PET-OMAD-S (machine-learned potential) predicts that BaCaAs2 in P-6m2 has a frequency of the lowest Γ-point optical mode (negative values denote imaginary frequencies) of 95.24 cm⁻¹.
DFT-r2SCAN predicts that N replacing O (N_O) in Ag2NiO2 in R-3m (25% N substitution) has a DOS within ~0.4 eV of EF of 0.258 states/eV per atom, a spin polarization P close to the Fermi level of 58.43 %, a net μ_spin per cell of 0.709 μ_B and a largest atomic spin magnetic moment of 0.747 μ_B.
DD-r2SCANH gives vanadium replacing Hf in HfSnPt2Se8 in P2/m (site fraction 1/4) a computed widest band gap in the vicinity of the Fermi level of 0.431 eV and a largest atomic spin magnetic moment of 1.923 μ_B.
DFT-HSE06 gives ScZr4N4 in I4/m a DOS within ~0.2 eV of EF of 0.303 states/eV per atom.
HSEsol gives W replacing Sb (W_Sb) in SnSb2Te4 in R-3m (site fraction 1/8) a computed widest band gap in the vicinity of the Fermi level of 0.341 eV, a computed HOMO-LUMO gap of 0.341 eV, a net μ_spin per cell of 3 μ_B and a largest atomic spin magnetic moment of 2.046 μ_B.
vdW-DF2 predicts that the (1 0 0) facet of LaIrGe2Si in I4mm (4.4-Å-thick slab) has a DOS within ~0.2 eV of EF of 0.689 states/eV per atom.
DFT-HSE06 predicts that a neutral vacancy on the Y sublattice (V_Y) in Y2Pd4GaSn3 in P-4m2 (30-atom supercell) has a DOS within ~0.4 eV of EF of 0.413 states/eV per atom.
DFT-r2SCAN predicts that Au replacing Ta (Au_Ta) in α-tantalum hemicarbide in P-3m1 (site fraction 1/18) has a DOS within ~0.4 eV of EF of 0.263 states/eV per atom.
DFT-r2SCAN gives a neutral vacancy on the In sublattice (V_In) in LaY2In in I-4m2 (36-atom supercell) a DOS within ~0.4 eV of EF of 1.165 states/eV per atom.
DFT-HSE06 gives Br replacing Te (Br_Te) in K2Pd3Te4 in Fmmm (site fraction 1/16) a computed widest band gap in the vicinity of the Fermi level of 0.876 eV and a computed HOMO-LUMO gap of 0.000 eV.
DFT (LDA) gives Pb replacing Ta (Pb_Ta) in TaMn2Ge in P4/mmm (site fraction 1/8) a DOS within ~0.4 eV of EF of 0.941 states/eV per atom, a net μ_spin per cell of 8.358 μ_B and a largest atomic spin magnetic moment of 0.603 μ_B.
DFT (LDA) gives the (1 1 0) facet of TaPtCuZn in F-43m (17.4-Å-thick slab) a DOS within ~0.2 eV of EF of 0.573 states/eV per atom.
DFT-PBEsol gives the (0 1 0) facet of Ca2AgGaN in P2_1/m (5.4-Å-thick slab) a specific surface energy of 1.05 J/m2.
GW (G0W0 from r2SCAN) predicts that a sheet of strontium iodide in R-3m (number of layers: 3) has a computed bandgap of 6.46 eV.
r2SCAN+SOC predicts that Pt replacing Ir (Pt_Ir) (14-fold site) in Sc2Ir5P2 in P4/mmm (site fraction 1/20) has a DOS within ~0.4 eV of EF of 0.331 states/eV per atom.
DFT-PBEsol gives the (0 0 1) facet of chromium(II) bromide in P4_2/mnm (5.6-Å-thick slab) a specific surface energy of 0.45 J/m2.
BEEF-vdW predicts that the (10-10) surface of Ca4Mg3 in R-3 (8.6 Å film) has an electron work function of 3.17 eV.
LAK gives lanthanum(III) tungstate in C2/c a median optical transition energy of 8.661 eV.
DFT-PBEsol predicts that the (010) surface of FrRbO4 in C2/m (8.5 Å film) has a specific surface energy of 0.23 J/m2.
DFT-PBEsol gives Sc4As3Se in Pm-3m a bulk modulus K of 94 GPa.
DFT-HSE06 gives Au replacing Pt (Au_Pt) (site 1 of 2) in Ti6Pt7Al16 in Fm-3m (site fraction 1/7) a DOS within ~0.4 eV of EF of 0.218 states/eV per atom.
PET-OMAD-S (machine-learned potential) predicts that the (1 0 0) facet of IrSn4 in P4/nbm (6.3-Å-thick slab) has a specific surface energy of 0.68 J/m2.
r2SCAN+D3(BJ) predicts that a sheet of ZrSe2I2 in C2/m (2 layers) has an electron affinity of 4.46 eV.
r2SCAN+rVV10 gives Sn replacing Ag (Sn_Ag) in Ag3NO3Se in R3c (site fraction 1/12) a ΔE_sub of 0.25 eV.